Computed values

rev-vdW-DF2 run on In in place of one Mo atom 1.7 Å below the Si-terminated hexagonal MoSi2(10-11) surface, In relaxes off the site finished: In height above the topmost atoms of the clean surface = 0.23 angstrom, off-centre displacement of the indium atom = 1.99 angstrom, nearest In–Si separation = 2.64 angstrom, nearest In–Mo separation = 2.92 angstrom, net Bader charge of In = 0.37 e, maximum host-atom displacement Δr_max = 0.74 angstrom